Computed values

Task: estimate the r2SCAN+U and HSE06 result for BaNi(SeO4)2 [R-3].
Answer: electronic permittivity 3.10, ionic permittivity 4.90, refractive index 1.76, birefringence 0.052, reflectance below the gap 0.076 and electronic polarisability 16.1 Å³ per formula unit

Task: estimate the r2SCAN and r2SCAN+rVV10 result for triclinic Pd(O2)F2 [P-1, triclinic].
Answer: electronic permittivity 5.45, ionic permittivity 3.16, refractive index 2.33, birefringence 1.224, reflectance below the gap 0.160 and electronic polarisability 8.73 Å³ per formula unit

Q: What does r2SCAN+U and HSE06 give for rhombohedral Ag3CrF6 [R-3c, rhombohedral]?
A: The electronic permittivity is 2.68, the ionic permittivity is 4.38, the refractive index is 1.64, the birefringence is 0.051, the reflectance below the gap is 0.058 and the electronic polarisability is 12.4 Å³ per formula unit.

Task: estimate the r2SCAN and PBEsol+U result for monoclinic LuRu3O9 [P2_1/m, monoclinic] (remark: has imaginary modes).
Answer: electronic permittivity 19.4, refractive index 4.40, birefringence 1.408, reflectance below the gap 0.396, electronic polarisability 30.1 Å³ per formula unit and highest polar longitudinal frequency 762 cm-1

Q: What does DFT-HSE06 give for orthorhombic Ba2CaPd3O6 [Fmmm, orthorhombic]?
A: The electronic permittivity is 4.72, the refractive index is 2.17, the birefringence is 0.209, the reflectance below the gap is 0.137 and the electronic polarisability is 25.0 Å³ per formula unit.

Q: What does r2SCAN and r2SCAN+rVV10 give for orthorhombic TlTeF5 [Pnma, orthorhombic]?
A: The electronic permittivity is 2.79, the ionic permittivity is 7.16, the refractive index is 1.67, the birefringence is 0.067, the reflectance below the gap is 0.063 and the electronic polarisability is 10.4 Å³ per formula unit.

Task: estimate the DFT-HSE06 result for RbReO3S [P21/c].
Answer: electronic permittivity 2.83, refractive index 1.68, birefringence 0.107, reflectance below the gap 0.065 and electronic polarisability 11.8 Å³ per formula unit

Q: What does DFT-r2SCAN give for monoclinic Tb2Te4O11 [C2/c, monoclinic]?
A: The electronic permittivity is 4.39, the ionic permittivity is 17.4, the refractive index is 2.10, the birefringence is 0.281, the reflectance below the gap is 0.125 and the electronic polarisability is 31.5 Å³ per formula unit.

Task: estimate the DFT-HSE06 result for monoclinic GdBiO4 [P2_1/c, monoclinic].
Answer: electronic permittivity 4.96, refractive index 2.23, birefringence 0.104, reflectance below the gap 0.145 and electronic polarisability 11.2 Å³ per formula unit

Task: estimate the r2SCAN+U+rVV10 and HSE06 result for hexagonal molybdenum tribromide [P6_3/mcm, hexagonal].
Answer: electronic permittivity 4.24, ionic permittivity 0.90, refractive index 2.06, birefringence 0.468, reflectance below the gap 0.120 and electronic polarisability 14.8 Å³ per formula unit

Task: estimate the DFT-HSE06 result for tetragonal Cs2KMnF6 [I4/mmm, tetragonal].
Answer: electronic permittivity 2.25, refractive index 1.50, birefringence 0.030, reflectance below the gap 0.040 and electronic polarisability 12.9 Å³ per formula unit

Q: What does DFT-r2SCAN give for orthorhombic YVO2(SeO3)2 [Aem2, orthorhombic] (remark: has imaginary modes)?
A: The electronic permittivity is 4.65, the refractive index is 2.16, the birefringence is 0.552, the reflectance below the gap is 0.134, the electronic polarisability is 20.3 Å³ per formula unit and the highest polar longitudinal frequency is 986 cm-1.

Task: estimate the DFT-HSE06 result for Ba3GeO5 [R3m].
Answer: electronic permittivity 3.21, refractive index 1.79, birefringence 0.010, reflectance below the gap 0.080 and electronic polarisability 17.7 Å³ per formula unit
Experiment gives Ba3GeO5 (tetragonal) a refractive index of 1.91 (at 589 nm, greatest principal value).

Task: estimate the DFT-HSE06 result for Mg3Ga2S6 [R3].
Answer: electronic permittivity 4.26, refractive index 2.06, birefringence 0.010, reflectance below the gap 0.121 and electronic polarisability 31.6 Å³ per formula unit

Task: estimate the DFT-HSE06 result for monoclinic Cu2Fe2Ge4O13 [P2_1/m, monoclinic].
Answer: electronic permittivity 3.72, refractive index 1.93, birefringence 0.135, reflectance below the gap 0.101 and electronic polarisability 28.5 Å³ per formula unit

Q: What does DFT-r2SCAN give for hexagonal dysprosium hydroxide?
A: The electronic permittivity is 3.15, the refractive index is 1.78, the birefringence is 0.055, the reflectance below the gap is 0.078, the electronic polarisability is 5.96 Å³ per formula unit and the highest polar longitudinal frequency is 3803 cm-1.